First-principles data

r²SCAN on HSE06 geometries run on theta-Al2O3, Hf atom occupying an Al lattice site (Hf_Al), charge 0, spin 1/2, on the Al site with 6 O at a mean 1.93 Å, about Cs symmetry, nucleus: O with 3 Al at 1.78 to 1.84 Å, 3.15 Å from the atom with the most spin finished: nuclear quadrupole coupling constant of ¹⁷O = 3.32 MHz, Voronoi spin population of the atom = 0.082 electrons
DD-PBE0 on HSE06 geometries run on monoclinic HfO2, Ti–Sn complex (Ti_Hf–Sn_Hf), charge -1, spin 1/2, about C1 symmetry, nucleus: O with 3 Hf at 2.11 to 2.22 Å and 1 Ti at 2.19 Å, 2.19 Å from the atom with the most spin (remark: the sign means little, as η is near 1) finished: nuclear quadrupole coupling constant of ¹⁷O = 0.63 MHz
r²SCAN on HSE06 geometries run on monoclinic ZrO2 (space group P21/c), vacancy–Ge complex (V_O–Ge_Zr), charge +1, spin 1/2, on the O site with 3 Zr at a mean 2.09 Å, about C1 symmetry, nucleus: O with 1 Ge at 1.87 Å and 3 Zr at 2.19 to 2.34 Å, 1.87 Å from the atom with the most spin (remark: this charge is never the stable one) finished: nuclear quadrupole coupling constant of ¹⁷O = -4.02 MHz, Voronoi spin population of the atom = 0.022 electrons
r²SCAN on HSE06 geometries run on HfZrO4 (space group Pc), F on O's site next to Ti on Hf's site, polar orthorhombic phase, Hf and Zr in alternate (001) planes, charge +2, spin 1/2, on the O site with 1 Hf and 2 Zr at a mean 2.11 Å, about C1 symmetry, nucleus: O with 2 Hf at 2.02 to 2.20 Å and 1 Zr at 2.15 Å, 4.99 Å from the atom with the most spin finished: nuclear quadrupole coupling constant of ¹⁷O = 1.54 MHz, Voronoi spin population of the atom = 0.022 electrons